{"compound": "VB2O4", "space_group": "Cc", "method": "r²SCAN+U", "E_form [eV per atom]": -2.46}
{"compound": "Mo2Se5", "space_group": "P1", "method": "r²SCAN+rVV10", "E_form [eV per atom]": -0.63}
{"compound": "Ba2CaRuSb3", "space_group": "P-1", "method": "r2SCAN", "E_form [eV per atom]": -0.93}
{"compound": "CuC5", "space_group": "P-3m1", "method": "r²SCAN+rVV10", "E_form [eV per atom]": 0.02}
{"compound": "SrY3Pd4Bi5", "space_group": "P-4m2", "system": "without spin polarization", "method": "r2SCAN", "E_form [eV per atom]": -0.86}
{"compound": "ScGaSiO5", "space_group": "P-1", "method": "r2SCAN", "E_form [eV per atom]": -2.96}
{"compound": "Mn2MoIn", "space_group": "Fm-3m", "method": "r2SCAN", "E_form [eV per atom]": 0.07}
{"compound": "ZrO(NO3)2", "space_group": "Pna21", "method": "r²SCAN+rVV10", "E_form [eV per atom]": -1.27}